formula	system	method	remark	result
monolayer GeS in the SnS structure	at +4% strain along the zigzag axis with the other axis held, in a form with the cell's two metals shifted opposite ways, on the polar form's lattice	r2SCAN+rVV10	not checked against measurements	ΔE vs. the polar structure 226.80 meV per 4-atom cell
monolayer GeSe in the SnS structure	at +1% biaxial strain, in a form with the polar displacement turned along the zigzag axis, on the polar form's lattice	DFT (LDA)	not checked against measurements	ΔE vs. the polar structure 25.80 meV per 4-atom cell
monolayer SnSe in the SnS structure	second-lowest form kept from a search in a 2×2 cell, on the polar form's lattice, space group Cmm2	r2SCAN+rVV10	not checked against measurements; only roughly relaxed, and may have returned to the polar or another known form	ΔE vs. the polar structure 52.00 meV per 4-atom cell; magnitude of the electrostatic potential step across it 0.01 V; thickness d (outermost atomic plane to outermost atomic plane) 2.84 Å
an SnS-type monolayer of SnS	at -2% strain along the zigzag axis with the other axis held, in a form with no polar shift, on the polar form's lattice	r2SCAN+rVV10	not checked against measurements	ΔE vs. the polar structure 121.87 meV per 4-atom cell
monolayer SnTe in the SnS structure	at +4% strain along the armchair axis with the other axis held, in a form with the cell's two metals shifted opposite ways, on the polar form's lattice	r2SCAN+rVV10	not checked against measurements	ΔE vs. the polar structure 67.68 meV per 4-atom cell